First-principles data

[r2SCAN] CuF6Na2 [No. 14]: formation energy = -2.12 eV atom⁻¹
[r2SCAN+rVV10] C20H18Br4Cl2I2N2O2 [No. 2]: ΔE(VB1–VB2) = 0.01 eV